DFT results

| Formula | Space group | System | Functional | Remark | Result |
|---|---|---|---|---|---|
| In2Al3BN6 | P3m1 | - | GGA-PBE | doubtful: the gap is so narrow that the bands may be inverted | direction-averaged hole mass m$_h$ (harmonic mean) 0.540 m_0 |
| Au$_2$NiPdSn$_4$ | P-3m1, #164 | (0001) biaxial strain, ε = +1.2% | GGA-PBEsol | - | lattice constant a 4.178 angstrom; lattice constant c 10.72 angstrom; ρ$_{calc}$ 10.59 g/cc; mean nearest-neighbour distance 2.661 angstrom; shortest Sn–neighbor distance in the first coordination shell 2.653 angstrom; first-shell Sn bond distance (max.) 2.831 angstrom |
| Mg$_4$SSe$_3$ | Pm-3m, #221 | - | GGA-PBE | - | theoretical E$_{gap}$ 1.9 eV |
| Hf3Ti2N5 | R-3m | +1% uniaxial strain along [0001] | GGA-PBE | - | V/N 11 Å³/atom |
| Pb$_2$SiSn$_3$ | Cm, #8 | - | LAK | - | enthalpy of formation 0.2 eV per atom |
| O$_6$Pb$_2$SnTi | Fm-3m, #225 | - | r2SCAN+SOC | - | direction-averaged hole mass m$_h$ (harmonic mean) 0.551 m_0 |
| Pt3SeS5 | P3m1 | +1.5% biaxial strain in the (0001) plane | rev-vdW-DF2 | - | ΔE vs. the undeformed cell 5.196 meV atom⁻¹; average of the two in-plane principal stresses (tension taken as positive) 2.979 GPa |
| GaAlNAs | P3m1 | +4.5% uniaxial strain along [1-100] | r²SCAN | - | theoretical E$_{gap}$ 0.0 eV |
| RbPb2PBr2 | P-6m2 | +2% biaxial strain in the (0001) plane, other dimensions held | r²SCAN | without LO-TO splitting | highest phonon wavenumber at q = 0 (without LO–TO splitting) 206 1/cm |
| 2H-WSSe | P63mc | -1% biaxial strain in the (0001) plane | PET-OMat-S+D3(BJ) (machine-learned potential) | - | ΔE vs. the undeformed cell 2.927 meV atom⁻¹; average of the two in-plane principal stresses (tension taken as positive) -2.550 GPa |
| Hg2Ca2AsSb | P4mm | - | rVV10 | - | V/N 32 Å³/atom |
| beta-pyrochlore CsO$_6$Os$_2$ | - | (001) biaxial strain, ε = +1.5% | r²SCAN | - | ρ$_{calc}$ 7.511 g/cc; mean nearest-neighbour distance 2.059 angstrom; shortest Os–neighbor distance in the first coordination shell 1.919 angstrom; first-shell Os bond distance (max.) 1.936 angstrom; out-of-plane strain normal to (001) -1.152 % |
| MgPb$_2$Sb$_4$Zn | I-4, #82 | - | MACE-MPA-0 (machine-learned potential) | - | softest optical mode frequency at q = 0 (negative if unstable) 34.43 1/cm |
| rock-salt strontium sulfide | - | - | GGA-PBE | - | m$_e$* 0.43 m_0 |
| aluminum | - | - | GGA-PBE | - | density of states within about 0.2 eV of the Fermi energy 0.387 states/eV per atom; mean carrier speed at the Fermi energy 14.97 10⁵ m/s |
| MoSeTe | - | sheet, +4.8% biaxial strain in its plane | GGA-PBE | without LO-TO splitting | highest phonon wavenumber at q = 0 (without LO–TO splitting) 300 1/cm |